Simulation summary

| Formula | Symmetry | System | Method | Result | expt. |
|---|---|---|---|---|---|
| Nb₂₂Se₅S₆ | C2/m | - | r²SCAN+rVV10 | average surface energy γ_avg of the Wulff particle 0.77 J/m^2; area fraction of the dominant facet family in the Wulff shape 65 %; flatness of the equilibrium crystal shape 4.27; Wulff shape elongation 1.01; Wadell sphericity of the Wulff polyhedron 0.65; E_f of a 5 nm nanoparticle -0.535 eV/atom | - |
| CeZr₅C₄N₂ | P2₁/m | - | PBEsol | average surface energy γ_avg of the Wulff particle 1.26 J/m^2; area fraction of the dominant facet family in the Wulff shape 53 %; flatness of the equilibrium crystal shape 1.77; Wulff shape elongation 1.01; Wadell sphericity of the Wulff polyhedron 0.78; E_f of a 5 nm nanoparticle -1.041 eV/atom | - |
| Ti₁₀Hg₂PbB₁₆ | P3m1 | - | r²SCAN | average surface energy γ_avg of the Wulff particle 1.21 J/m^2; area fraction of the dominant facet family in the Wulff shape 71 %; flatness of the equilibrium crystal shape 5.2; Wulff shape elongation 1 | - |
| TaSiSb | P4/nmm | - | r²SCAN | average surface energy γ_avg of the Wulff particle 1.29 J/m^2; area fraction of the dominant facet family in the Wulff shape 32 %; flatness of the equilibrium crystal shape 1.8; Wulff shape elongation 1; Wadell sphericity of the Wulff polyhedron 0.90; E_f of a 5 nm nanoparticle -0.124 eV/atom | - |
| V₅Al₁₇ | I4/mmm | - | r²SCAN | average surface energy γ_avg of the Wulff particle 1.62 J/m^2; flatness of the equilibrium crystal shape 1.3; Wulff shape elongation 1; Wadell sphericity of the Wulff polyhedron 0.91; E_f of a 5 nm nanoparticle -0.073 eV/atom | - |
| wurtzite ZnTe | P63mc | - | r²SCAN+rVV10 | average surface energy γ_avg of the Wulff particle 0.47 J/m^2; flatness of the equilibrium crystal shape 1 | ZnTe (F-43m): surface energy 0.56 J/m² ((110) face, fracture energy, fracture experiments) |
| YZr2N3 | P4/nmm | - | r²SCAN | average surface energy γ_avg of the Wulff particle 1.21 J/m^2; area fraction of the dominant facet family in the Wulff shape 56 %; flatness of the equilibrium crystal shape 1.24; Wulff shape elongation 1; E_f of a 5 nm nanoparticle -1.778 eV/atom | - |
| Hf₂Te | C2/m | - | r²SCAN | average surface energy γ_avg of the Wulff particle 0.52 J/m^2; area fraction of the dominant facet family in the Wulff shape 50 %; flatness of the equilibrium crystal shape 2.86; Wulff shape elongation 1.44; Wadell sphericity of the Wulff polyhedron 0.67; E_f of a 5 nm nanoparticle -0.402 eV/atom | - |
| La3In2Ga3O12 | Ia-3d | - | r²SCAN | average surface energy γ_avg of the Wulff particle 1.39 J/m^2; flatness of the equilibrium crystal shape 1; Wulff shape elongation 1; E_f of a 5 nm nanoparticle -2.560 eV/atom | - |
| TiS₂ | C2/m | face: (1 0 3) | r²SCAN+rVV10 | average surface energy γ_avg of the Wulff particle 0.28 J/m^2; area fraction of the dominant facet family in the Wulff shape 53 %; flatness of the equilibrium crystal shape 2.76; Wulff shape elongation 1.51; E_f of a 5 nm nanoparticle -1.416 eV/atom; area fraction of {103} facets in the Wulff shape 53 % | - |
| SnGe₁₇As₂ | R3m | - | r²SCAN+rVV10 | average surface energy γ_avg of the Wulff particle 0.49 J/m^2; area fraction of the dominant facet family in the Wulff shape 71 %; flatness of the equilibrium crystal shape 4.71; Wulff shape elongation 1 | - |
| LiYC3Te2 | P21/m | - | r²SCAN+rVV10 | average surface energy γ_avg of the Wulff particle 0.38 J/m^2; area fraction of the dominant facet family in the Wulff shape 79 %; flatness of the equilibrium crystal shape 7.91; Wulff shape elongation 1.02; Wadell sphericity of the Wulff polyhedron 0.48 | - |
| TiO2 | C2/m | - | r²SCAN | average surface energy γ_avg of the Wulff particle 0.42 J/m^2; area fraction of the dominant facet family in the Wulff shape 63 %; flatness of the equilibrium crystal shape 3.22; Wulff shape elongation 1.11; Wadell sphericity of the Wulff polyhedron 0.70; E_f of a 5 nm nanoparticle -3.189 eV/atom | TiO2 (rutile, P42/mnm): mean surface energy 2.2 J/m² (surface enthalpy) |
| SrPtO3 | Pnma | - | r²SCAN+rVV10 | average surface energy γ_avg of the Wulff particle 0.98 J/m^2; area fraction of the dominant facet family in the Wulff shape 57 %; flatness of the equilibrium crystal shape 1.16; Wadell sphericity of the Wulff polyhedron 0.81; E_f of a 5 nm nanoparticle -1.629 eV/atom | - |
| perovskite Ti₃AlC | - | - | r²SCAN | average surface energy γ_avg of the Wulff particle 2.27 J/m^2; area fraction of the dominant facet family in the Wulff shape 64 %; flatness of the equilibrium crystal shape 1; Wulff shape elongation 1; Wadell sphericity of the Wulff polyhedron 0.92; E_f of a 5 nm nanoparticle -0.397 eV/atom | - |
| YFe₁₁Al | P4/nmm | - | r²SCAN | average surface energy γ_avg of the Wulff particle 1.33 J/m^2; area fraction of the dominant facet family in the Wulff shape 56 %; flatness of the equilibrium crystal shape 2.42; Wulff shape elongation 1; E_f of a 5 nm nanoparticle 0.137 eV/atom | - |